According to r2SCAN meta-GGA, TeZr3(110) surface in I-4 has a r²SCAN adsorption energy of N of -2.88 eV.
According to r2SCAN meta-GGA, FeGe3Y3(010) surface in C2/m (slab: large) has a r²SCAN adsorption energy of N of -2.42 eV.
According to r2SCAN meta-GGA, Ta5Ge3 in I4/mcm (remark: −2.83 eV on another face) has a r²SCAN adsorption energy of N of -2.62 eV.
At the r2SCAN meta-GGA level, the (210) surface of Cu2MnGeSe4 in Pmn21 (slab: large) shows a r²SCAN adsorption energy of N of 2.01 eV.
According to r2SCAN meta-GGA, Hf3N4Y in P6_3/mmc (remark: −2.84 eV and −0.34 eV on other faces) has a r²SCAN adsorption energy of N of -1.21 eV.
At the r2SCAN meta-GGA level, Co4Fe2GaSi(112) surface in P4/mmm (slab: large) shows a r²SCAN adsorption energy of N of -0.16 eV, a r²SCAN adsorption energy of O of -0.61 eV and a difference in adsorption energies (N minus O) at the r²SCAN level of 0.45 eV.
According to r2SCAN meta-GGA, AlMn5(131) surface in Cmmm (slab: large) has a r²SCAN adsorption energy of N of -0.98 eV.
At the r2SCAN meta-GGA level, the (110) surface of beta-MoGe2 in I4/mmm (slab: large) shows a r²SCAN adsorption energy of N of -0.16 eV, a r²SCAN adsorption energy of O of -0.56 eV and a difference in adsorption energies (N minus O) at the r²SCAN level of 0.401 eV.
At the r2SCAN meta-GGA level, IrLuNi(001) surface in Imma (slab: large) shows a r²SCAN adsorption energy of N of -1.14 eV, a r²SCAN adsorption energy of O of -1.61 eV and a difference in adsorption energies (N minus O) at the r²SCAN level of 0.474 eV.
According to r2SCAN meta-GGA, NbSn in P2_13 (remark: −1.33 eV on another face) has a r²SCAN adsorption energy of N of -0.81 eV.
At the r2SCAN meta-GGA level, MnSiZr(101) surface in Pnma (slab: large) shows a r²SCAN adsorption energy of N of -2.53 eV, a r²SCAN adsorption energy of O of -3.08 eV and a difference in adsorption energies (N minus O) at the r²SCAN level of 0.547 eV.
At the r2SCAN meta-GGA level, the (001) surface of Ti3Bi in Cmcm (slab: large) shows a r²SCAN adsorption energy of N of -2.65 eV.
According to r2SCAN meta-GGA, the (0001) surface of Fe7Al3 in R-3m (slab: large) has a r²SCAN adsorption energy of N of -1.20 eV, a r²SCAN adsorption energy of O of -1.31 eV and a difference in adsorption energies (N minus O) at the r²SCAN level of 0.109 eV.
According to r2SCAN meta-GGA, B2Ta3(201) surface in P4/mbm has a r²SCAN adsorption energy of N of -1.99 eV.
At the r2SCAN meta-GGA level, C2HfNb(10-14) surface in R-3m shows a r²SCAN adsorption energy of N of 0.10 eV.
According to r2SCAN meta-GGA, the (010) surface of Tc3NiP4 in Pm (slab: large) has a r²SCAN adsorption energy of N of -0.32 eV, a r²SCAN adsorption energy of O of -0.04 eV and a difference in adsorption energies (N minus O) at the r²SCAN level of -0.281 eV.
According to r2SCAN meta-GGA, BCoW(210) surface in Pnma (slab: large) has a r²SCAN adsorption energy of N of -1.40 eV.
According to r2SCAN meta-GGA, Ni3P2Y(312) surface in Pmmn (slab: large) has a r²SCAN adsorption energy of N of -0.99 eV, a r²SCAN adsorption energy of O of -2.21 eV and a difference in adsorption energies (N minus O) at the r²SCAN level of 1.222 eV.
According to r2SCAN meta-GGA, GaY(111) surface in Cmcm (slab: large) has a r²SCAN adsorption energy of N of -1.92 eV.